At the LAK level, Sc2SbBi (P6_3/mmc) (at 1.5 GPa) shows a calculated band gap of 0.00 eV.